Simulation summary

According to r²SCAN, a SrNiSi3(100) slab [I4mm] (12.4-Å-thick slab) has a surface energy of 0.94 J/m². At the r²SCAN level, ordered V6Al0.5Ga0.5N [R-3] shows a formation energy of -0.44 eV per atom. At the r²SCAN level, BaCaY4O8 [F-43m] shows a volume of 16.7 Å³ per atom. According to r²SCAN, the (100) surface of SrFeB [P4/nmm] (3.7 Å film) (remark: doubtful) has a work function of 3.34 eV. At the GAM level, Nb_W (q = 0) (site 3 of 3) in NbW3S5Se3 [P3m1] (relative to the pure elements, supercell of 36 atoms) (remark: doubtful: it includes the strain energy of another functional's geometry) shows a formation energy of -0.77 eV. At the DD-r²SCANH level, a neutral In vacancy in In2GaAl3Sb6 [Pmm2] (48-atom cell) shows a calculated widest gap near the Fermi level of 0.747 eV and a largest spin moment on one atom of 0.245 μB. According to MACE-MPA-0 (machine-learned potential), a neutral Sr vacancy (site 2 of 2) in Sr2CaPbSe4 [P2/m] (32-atom cell, from the pure elements) has a formation energy of 4.68 eV. According to r²SCAN, a ZrTi2SiO8(100) slab [Cmmm] (9.5-Å-thick slab) has a surface energy of 1.16 J/m². At the r²SCAN+rVV10 level, Ti3Co2Cu3 [P-62m] shows a formation energy of -0.16 eV per atom. According to HSE, Rh_Ge (q = 0) (5-fold site) in La2Rh4AlGe3 [P-4m2] (relative to the pure elements, supercell of 30 atoms) (remark: doubtful: it includes the strain energy of another functional's geometry) has a formation energy of 1.89 eV. According to r²SCAN+rVV10, IrAsTe [P213] has a volume of 19.7 Å³ per atom. At the r²SCAN level, a Cu2ZrF8(101) slab [I422] (9.4-Å-thick slab) shows a largest spin moment on one atom of 0.781 μB. According to r²SCAN, a Nb2Ti3C5(100) slab [C2/m] (13.3-Å-thick slab) has a mean distance to the nearest neighbour of 2.098 Å, a distance between the film's outermost nuclei of 12.19 Å and a shortest distance between two atoms of 1.999 Å. At the HSE level, Sb substituting for Se in Ba5Bi2OSe [P4/mmm] (1 in 4) (remark: doubtful: it includes the strain energy of another functional's geometry) shows a substitution energy of 2.65 eV. At the r²SCAN level, a La2Cu3Al(10-10) slab [P63/mmc] (4.8-Å-thick slab) shows a work function of 2.38 eV. According to GGA-PBEsol, H_i (q = 0) in WTi2C2Si [P3m1] (relative to the pure elements, supercell of 48 atoms) has a formation energy of 0.52 eV. At the DFT-LDA level, ordered ScZrFeSi0.5Ge1.5 [Cm] shows a calculated band gap of 0.00 eV. At the r²SCAN level, a ZrPd2Zn2(100) slab [P4/mbm] (11.0-Å-thick slab) shows a mean distance to the nearest neighbour of 2.619 Å, a distance between the film's outermost nuclei of 9.626 Å and a shortest distance between two atoms of 2.524 Å. According to DFT-LDA, a Na2SrO2(11-20) slab [P-3m1] (5.6-Å-thick slab) has an ionization energy of 3.34 eV. At the GGA-PBEsol level, BaCuAs [I41md] (remark: without LO-TO splitting) shows a highest zone-center phonon of 185 cm⁻¹. According to r²SCAN+D4, Zn2GaNO2 [Cmc21] has a hole mass (harmonic mean over directions) of 0.666 m_e. According to r²SCAN, W2TiMoSi4 [Pmm2] has a density of states within about 0.4 eV of the Fermi level of 0.462 states/eV per atom. According to HSE, a CoNi2(001) slab [Immm] (14.7-Å-thick slab) (remark: doubtful: it includes the strain energy of another functional's geometry) has a surface energy of 2.00 J/m². At the GGA-PBEsol level, a neutral B interstitial in Ta2NbMoCo8 [P3m1] (36-atom cell, from the pure elements) shows a formation energy of 0.60 eV. According to r²SCAN, Al_Cd in cesium tetraiodocadmate (Cs2CdI4) [P21/m] (sublattice concentration 1/4) has a net spin moment of the cell of 1 μB and a largest spin moment on one atom of 0.340 μB. At the GGA-PBEsol level, v_As (q = 0) (site 5 of 7) in In3GaAl3As7 [Imm2] (relative to the pure elements, supercell of 28 atoms) shows a formation energy of 2.67 eV. According to MACE-MPA-0 (machine-learned potential), As substituting for Zn in chalcopyrite ZnSnP2 [I-42d] (1 in 8) has a substitution energy of 1.76 eV. At the GGA-PBEsol level, v_Hg (q = 0) in ordered Mg0.5Hg0.5S [I-42d] (relative to the pure elements, supercell of 40 atoms) shows a formation energy of 3.44 eV. According to HSE, Co substituting for Rh in WRh3 [P63/mmc] (1 in 18) has a density of states within about 0.4 eV of the Fermi level of 0.399 states/eV per atom and a spin polarisation near the Fermi level of -5.80 %. According to r²SCAN, a (111) film of vanadium (V) (~8 Å thick) has a work function of 3.68 eV. At the MGGAC level, MnFe [P-3m1] shows a calculated band gap of 0.00 eV. According to DFT-LDA, IrCo7Ni2 [C2/m] has a magnetic moment of 1.21 μB per atom.